Formula  Symmetry  Case  Method  Remark  Result
Y6Pt2C  C2/m  temperature: 300  Boltzmann equation in PET-OMat, on a structure that the potential relaxed and DFT didn't  without scattering by electrons or spins; metallic, and in good metals electrons carry most of the heat; the lattice part leaves out scattering by electrons, so may be too high  κL along b at 300 K (BTE, MLIP) 1.80 W/(m K); κL along c at 300 K (MLIP-BTE) 1.24 W/(m K)
V8O  P4_2/mnm  temperature: 300  Boltzmann equation in PET-MAD, on a structure that the potential relaxed and DFT didn't  without scattering by electrons; metallic, and in good metals electrons carry most of the heat; the lattice part leaves out scattering by electrons, so may be too high  κL along b at 300 K (BTE, MLIP) 20.87 W/(m K); κL along c at 300 K (MLIP-BTE) 32.23 W/(m K)
Mg2Al3CrS8  R-3m  temperature: 300  Boltzmann equation in PET-OMat, on a structure that the potential relaxed and DFT didn't  without scattering by spins  κL along b at 300 K (BTE, MLIP) 9.26 W/(m K); κL along c at 300 K (MLIP-BTE) 12.44 W/(m K)
Ca2BN  C2/m  temperature: 300  Boltzmann equation in PET-MAD, on a structure that the potential relaxed and DFT didn't  without scattering by electrons; metallic, and in good metals electrons carry most of the heat; the lattice part leaves out scattering by electrons, so may be too high  κL along b at 300 K (BTE, MLIP) 8.70 W/(m K); κL along c at 300 K (MLIP-BTE) 4.83 W/(m K)
Sc3AsTe3  P2_1/m  temperature: 300  Boltzmann equation in PET-MAD, on a structure that the potential relaxed and DFT didn't  without scattering by electrons  κL along b at 300 K (BTE, MLIP) 5.18 W/(m K); κL along c at 300 K (MLIP-BTE) 3.28 W/(m K)
CuNiV4O12  C2  temperature: 300  Boltzmann equation in PET-OMat, on a structure that the potential relaxed and DFT didn't  without scattering by spins  κL along b at 300 K (BTE, MLIP) 2.12 W/(m K); κL along c at 300 K (MLIP-BTE) 2.58 W/(m K)
Mn3(AsO4)2  I-4  temperature: 300  Boltzmann equation in PET-OMat, on a structure that the potential relaxed and DFT didn't  without scattering by spins  κL along b at 300 K (BTE, MLIP) 1.80 W/(m K); κL along c at 300 K (MLIP-BTE) 1.11 W/(m K)
Mn3TeO6  R-3  temperature: 300, grain: 20  Boltzmann equation in PET-OMat, on a structure that the potential relaxed and DFT didn't  without scattering by spins  κL along b at 300 K (BTE, MLIP) 3.87 W/(m K); κL along c at 300 K (MLIP-BTE) 3.73 W/(m K); direction-averaged κL for 20 nm grains at 300 K from the phonon BTE with an MLIP 1.96 W/(m K)
Ca2LaRuO6  Pc  temperature: 300  Boltzmann equation in PET-OMat, on a structure that the potential relaxed and DFT didn't  without scattering by spins  κL along b at 300 K (BTE, MLIP) 1.77 W/(m K); κL along c at 300 K (MLIP-BTE) 1.65 W/(m K)
Cu2CoSiO5  C2/m  temperature: 300, grain: 50  Boltzmann equation in PET-OMat, on a structure that the potential relaxed and DFT didn't  without scattering by spins  κL along b at 300 K (BTE, MLIP) 2.23 W/(m K); κL along c at 300 K (MLIP-BTE) 3.75 W/(m K); direction-averaged κL for 50 nm grains at 300 K from the phonon BTE with an MLIP 1.78 W/(m K)
Cd2Sn2Sb3P  C2  temperature: 300  Boltzmann equation in PET-MAD, on a structure that the potential relaxed and DFT didn't  without scattering by electrons  κL along b at 300 K (BTE, MLIP) 5.23 W/(m K); κL along c at 300 K (MLIP-BTE) 4.96 W/(m K)
NdMnO4  I4_1/amd  temperature: 300  Boltzmann equation in PET-OMat, on a structure that the potential relaxed and DFT didn't  without scattering by spins  κL along b at 300 K (BTE, MLIP) 5.55 W/(m K); κL along c at 300 K (MLIP-BTE) 9.27 W/(m K)
PdIr2F9  P321  temperature: 300  Boltzmann equation in PET-OMat, on a structure that the potential relaxed and DFT didn't  without scattering by electrons or spins  κL along b at 300 K (BTE, MLIP) 1.84 W/(m K); κL along c at 300 K (MLIP-BTE) 3.04 W/(m K)
Sn5Te6  C2/m  temperature: 300  Boltzmann equation in PET-MAD, on a structure that the potential relaxed and DFT didn't  without scattering by electrons; metallic, and in good metals electrons carry most of the heat; the lattice part leaves out scattering by electrons, so may be too high  κL along b at 300 K (BTE, MLIP) 1.08 W/(m K); κL along c at 300 K (MLIP-BTE) 1.43 W/(m K)
Cu3ZnV4O14  P1  temperature: 300  Boltzmann equation in PET-OMat, on a structure that the potential relaxed and DFT didn't  without scattering by spins  κL along b at 300 K (BTE, MLIP) 1.32 W/(m K); κL along c at 300 K (MLIP-BTE) 1.51 W/(m K)
Ba3Nb4O12  Im-3m  temperature: 300  Boltzmann equation in PET-OMat, on a structure that the potential relaxed and DFT didn't  without scattering by electrons or spins; metallic, and in good metals electrons carry most of the heat; the lattice part leaves out scattering by electrons, so may be too high  κL along b at 300 K (BTE, MLIP) 8.17 W/(m K); κL along c at 300 K (MLIP-BTE) 8.17 W/(m K)